Task: estimate the PBEsol result for tetragonal Zn4SnSb [P4/mmm, no. 123] (remark: doubtful).
Answer: density of states within about 0.2 eV of the Fermi level 0.285 states/eV per atom

Q: What does r2SCAN+rVV10 give for orthorhombic SnSe [Fmm2, no. 42] (at 2 gigapascals)?
A: The density of states within about 0.2 eV of the Fermi level is 0.133 states/eV per atom.

Q: What does r2SCAN+D3(BJ) give for Ta2CdCl6 [C2/m] (on the lattice of V2CdCl6)?
A: The density of states within about 0.2 eV of the Fermi level is 0.267 states/eV per atom.

Q: What does SG4 give for Nb3CoAl3Si2 [P-62m]?
A: The density of states within about 0.2 eV of the Fermi level is 0.442 states/eV per atom.

Task: estimate the SCAN result for tetragonal HfNi2P2 [I4/mmm, no. 139].
Answer: density of states within about 0.2 eV of the Fermi level 0.310 states/eV per atom

Task: estimate the r2SCAN result for tetragonal MoPtAl2 [P4/mmm, no. 123] (biaxially strained by -3% in the (001) plane, cell otherwise fixed).
Answer: density of states within about 0.2 eV of the Fermi level 0.668 states/eV per atom, mean Fermi velocity 3.293 10⁵ m/s, energy relative to the unstrained cell 37.45 meV/atom and mean in-plane stress, positive in tension -14.78 GPa

Task: estimate the SCAN result for trigonal Mg2ZnTe3 [P-3m1, no. 164].
Answer: density of states within about 0.2 eV of the Fermi level 0.156 states/eV per atom

Q: What does r2SCAN+rVV10 give for orthorhombic NiSi [Pnma, no. 62]?
A: The density of states within about 0.2 eV of the Fermi level is 0.231 states/eV per atom.

Q: What does r2SCAN give for Hf2Nb2CN3 [P4mm]?
A: The density of states within about 0.2 eV of the Fermi level is 0.328 states/eV per atom.

Q: What does BEEF-vdW give for tetragonal CaMnAs [P4/nmm, no. 129]?
A: The density of states within about 0.2 eV of the Fermi level is 0.522 states/eV per atom, the spin polarisation near the Fermi level is 30.65 % and the largest spin moment on one atom is 2.177 μB.

Task: estimate the PBEsol result for Ge2C [Imm2].
Answer: density of states within about 0.2 eV of the Fermi level 0.092 states/eV per atom

Q: What does mBEEF give for VSiSb [P4/nmm]?
A: The density of states within about 0.2 eV of the Fermi level is 0.184 states/eV per atom.

Q: What does r2SCAN+SOC give for rhombohedral Y2AlC [R-3m, no. 166]?
A: The density of states within about 0.2 eV of the Fermi level is 0.623 states/eV per atom and the mean Fermi velocity is 3.358 10⁵ m/s.

Q: What does PBEsol give for monoclinic RuGe2 [C2/m, no. 12] (uniaxial strain ε = +0.5% along [100])?
A: The density of states within about 0.2 eV of the Fermi level is 0.219 states/eV per atom, the energy relative to the unstrained cell is 0.321 meV/atom and the uniaxial stress, positive in tension is 1.475 GPa.

Q: What does rMS-RPBEl give for tetragonal HfPtPdCu [I-4m2, no. 119]?
A: The density of states within about 0.2 eV of the Fermi level is 0.352 states/eV per atom and the mean Fermi velocity is 5.683 10⁵ m/s.

Q: What does LDA give for tetragonal KNi2Se2 [I4/mmm, no. 139] (at 8 gigapascals)?
A: The density of states within about 0.2 eV of the Fermi level is 0.937 states/eV per atom.

Task: estimate the r2SCAN+rVV10 result for tetragonal CaZrPd2 [P4/mmm, no. 123].
Answer: density of states within about 0.2 eV of the Fermi level 0.608 states/eV per atom

Q: What does r2SCAN+rVV10 give for V2GaC [P63/mmc]?
A: The density of states within about 0.2 eV of the Fermi level is 0.566 states/eV per atom.

Task: estimate the PBEsol result for tetragonal MgPt2Al [P4/mmm, no. 123].
Answer: density of states within about 0.2 eV of the Fermi level 0.238 states/eV per atom, shear modulus (Hill average) 76.06 GPa, Young's modulus (Hill average) 199.2 GPa, elastic constant C11 258.9 GPa, elastic constant C12 123.0 GPa and elastic constant C13 144.6 GPa

Task: estimate the PBEsol result for hexagonal AgSn2 [P6_3/mmc, no. 194].
Answer: density of states within about 0.2 eV of the Fermi level 0.402 states/eV per atom, Drude plasma energy (mean over directions) 8.069 eV, Drude plasma energy (in the basal plane) 8.031 eV, Drude plasma energy (along c) 8.142 eV, resistivity times mean free path, ρλ (mean over directions) 9.133 10⁻¹⁶ Ω m² and resistivity times mean free path, ρλ (in the basal plane) 9.216 10⁻¹⁶ Ω m²

Task: estimate the PBEsol result for tetragonal PdAuZn [I4mm, no. 107].
Answer: density of states within about 0.2 eV of the Fermi level 0.287 states/eV per atom and mean Fermi velocity 9.094 10⁵ m/s

Q: What does PBEsol give for L12 Ni3Si (uniaxial strain ε = +1% along [110])?
A: The density of states within about 0.2 eV of the Fermi level is 0.555 states/eV per atom, the mean Fermi velocity is 1.508 10⁵ m/s, the energy relative to the unstrained cell is 0.981 meV/atom and the uniaxial stress, positive in tension is 3.009 GPa.

Q: What does N12 give for monoclinic AgMgBi [C2/m, no. 12]?
A: The density of states within about 0.2 eV of the Fermi level is 0.236 states/eV per atom.

Q: What does LDA give for PdCu2In [P4/mmm]?
A: The density of states within about 0.2 eV of the Fermi level is 0.380 states/eV per atom and the mean Fermi velocity is 7.217 10⁵ m/s.